Relaxed structures from a DFT study of the reaction CH3CH(CH3)OH* → CH3CH(CH2)OH* + H* on Mo(110) precovered with 10.7 O per nm²

They can include metastable forms and reference structures, such as a clean host or a free molecule. Learned potentials proposed many of the starting structures, and made any amorphous part.

A slab (Mo64O12), relaxed in rev-vdW-DF2 with the first 32 atoms held:
76
Lattice="10.9074 0 0 -3.6358 10.2836 0 0 0 25" pbc="T T F"
Mo 0 0 6
Mo 2.727 0 6
Mo 5.454 0 6
Mo 8.181 0 6
Mo -0.909 2.571 6
Mo 1.818 2.571 6
Mo 4.545 2.571 6
Mo 7.272 2.571 6
Mo -1.818 5.142 6
Mo 0.909 5.142 6
Mo 3.636 5.142 6
Mo 6.363 5.142 6
Mo -2.727 7.713 6
Mo 0 7.713 6
Mo 2.727 7.713 6
Mo 5.454 7.713 6
Mo 0.909 1.285 8.226
Mo 3.636 1.285 8.226
Mo 6.363 1.285 8.226
Mo 9.089 1.285 8.226
Mo 0 3.856 8.226
Mo 2.727 3.856 8.226
Mo 5.454 3.856 8.226
Mo 8.181 3.856 8.226
Mo -0.909 6.427 8.226
Mo 1.818 6.427 8.226
Mo 4.545 6.427 8.226
Mo 7.272 6.427 8.226
Mo -1.818 8.998 8.226
Mo 0.909 8.998 8.226
Mo 3.636 8.998 8.226
Mo 6.363 8.998 8.226
Mo 2.72 0.039 10.441
Mo 1.812 2.611 10.441
Mo 0.902 5.181 10.441
Mo -0.006 7.752 10.441
Mo -0.87 2.545 10.467
Mo 7.304 2.495 10.477
Mo 4.547 2.551 10.487
Mo -1.78 5.116 10.467
Mo 3.638 5.122 10.487
Mo 6.395 5.066 10.477
Mo 5.486 7.637 10.477
Mo -2.689 7.687 10.467
Mo 2.729 7.692 10.487
Mo 4.577 10.208 10.477
Mo -3.597 10.258 10.466
Mo 1.82 10.263 10.487
Mo 9.243 0.867 12.7
Mo 6.485 1.165 12.74
Mo 3.645 1.425 12.681
Mo 0.918 1.579 12.683
Mo 8.335 3.439 12.7
Mo 5.576 3.736 12.74
Mo 2.736 3.996 12.681
Mo 0.01 4.149 12.683
Mo 7.426 6.009 12.7
Mo 4.667 6.307 12.74
Mo 1.827 6.567 12.681
Mo -0.899 6.72 12.683
Mo 6.517 8.581 12.7
Mo 3.758 8.878 12.739
Mo 0.918 9.138 12.681
Mo -1.808 9.291 12.683
O -0.785 2.513 13.665
O -1.694 5.084 13.665
O -2.606 7.655 13.664
O -3.511 10.226 13.665
O 7.809 0.212 13.94
O 4.94 0.445 13.884
O 6.901 2.783 13.94
O 4.031 3.016 13.883
O 5.992 5.353 13.94
O 3.122 5.587 13.883
O 5.083 7.924 13.94
O 2.212 8.158 13.883
